Calculated properties

Within HSE06, ordered ZnSe₀.₂S₀.₈ [I4̄m2] is found to have a calculated smallest valence-to-conduction band separation at the same k-point of 3.05 eV. Sr₂TmNbO₆ [Imm2] was studied in HSE06 (remark: 4f levels left out), where its calculated smallest valence-to-conduction band separation at the same k-point equals 4.54 eV.